Simulation summary

* m-hafnium oxide, substitutional scandium impurity at the hafnium site (Sc_Hf), charge 0, spin 1/2, about C1 symmetry, nucleus: O with 2 Hf at 2.02 to 2.03 Å and 1 Sc at 2.14 Å, 2.75 Å from the atom with the most spin: DD-PBE0 on HSE06 geometries (remark: a lower, rearranged state exists) ¹⁷O Fermi contact term -3.54 MHz, anisotropic ¹⁷O hyperfine coupling constant b (A∥ = a + 2b) -5.62 MHz, ¹⁷O nuclear quadrupole coupling e²Qq/h 0.83 MHz, atomic spin population (Voronoi partitioning) 0.031 electrons
* amorphous In-Ga oxide (In:Ga = 1:1), O atom (neighbours Ga at 1.85 Å (which has 5 O), In at 2.01 Å (5 O), In at 2.25 Å (6 O)), defect-free, quenched sample 1, 1 eV broadening, energy scale calibrated to ZnO's measured peak: r2SCAN with half a core hole (remark: such values missed their lab check; a learned potential made the glass) oxygen K-edge photoabsorption onset (defined by σ reaching 0.25 Mb) 531.37 eV, O K-edge XAS centroid (528–548 eV) 538.76 eV, O K-edge XANES peak energy (peak 1 of 4) 536.3 eV, O K-edge NEXAFS peak energy (2nd peak out of 4) 538.5 eV, O K-edge XAS peak energy E_peak (3rd of 4) 540.9 eV, E_peak (O K-edge XAS, peak 4 of 4) 546.5 eV
* tetragonal Ta3B2 (space group P4/mbm, #127), at the r2SCAN equilibrium geometry: r2SCAN Fermi velocity averaged over the Fermi surface 6.97 ×10⁵ m/s
* Ru(0001) fully covered with fcc-site H, N atom (in C11H24N3Zr, which has no bond to the surface; bonded to H, 2 C and Zr) of reacted ZrCp(NMe2)3 (turned into C11H24N3Zr (with H from the slab, with no bond to the surface)), areal coverage of 0.99 per square nanometer: RPBE ΔSCF on r2SCAN+rVV10 geometries (remark: its lab check passed, but had no case like this; other products may be lower; the hole is probably overscreened in this small cell; a charge-transfer final state, so the main line may lie higher) EB(N 1s) (EF = 0, calibrated to one experimental line) 400.65 eV
* InCp adsorbed on hydroxylated α-Al2O3(0001), with 15.3 bridging OH per nm², non-dissociative adsorption, θ = 0.73 nm⁻²: r2SCAN+rVV10 (remark: not checked against measurements) binding energy to the surface (negative if bound) -0.57 eV
* clean Pt(111) surface after uptake of 7.5 I atoms/nm², surface unit cell of 0.80 nm²: r2SCAN+rVV10 (remark: a rebuilt layer, which a real surface needn't reach; from a provisional projection; r2SCAN+rVV10's magnetism here may be an artefact) pre-modification mean ICOHP of the Pt-Pt back bonds that survive, at surface Pt that becomes bonded to 1 added I -1.08 eV, ⟨ICOHP⟩ of intact Pt–Pt backbonds, after modification, surface Pt with 1 added I -1.08 eV
* amorphous Si3N4 with 4.3 NH2 and 4.3 NH per nm², reaction [C5H7O2]* + Ru(chd)(CO)3 → [C5H7O2]Ru(chd)(CO)2* + CO (Ru(chd)(CO)3 = tricarbonyl(1,3-cyclohexadiene)ruthenium) at a full inhibitor layer of acetylacetone (enol) (bound by Hacac + NH2* → C5H7O2* + NH3; 3.4 per nm²), 1.16 nm² cell, gas at 10 Pa: transition-state theory on ωB97M-V//r2SCAN+rVV10 (remark: not checked against measurements; its edge-sharing tetrahedra may be unusually reactive; no saddle was found; one patch of a glass that a learned potential made; the products lie above the transition state; the slab has a lower form; with estimated vibrations) decadic logarithm of the reaction probability per incident molecule at 250 °C -10.0
* reaction Rh(Me-amd)(CO)2(g) + 5/2 O3(g) → Rh(s) + CH3NC(CH3)NCH2(g) + 2 CO2(g) + 5/2 O2(g) + 1/2 H2O(g), Me-amd: N,N'-dimethylacetamidinate: ωB97M(2) with measured sublimation enthalpies (remark: the same calculation in ωB97M-V missed its lab check) 298 K reaction enthalpy -9.87 eV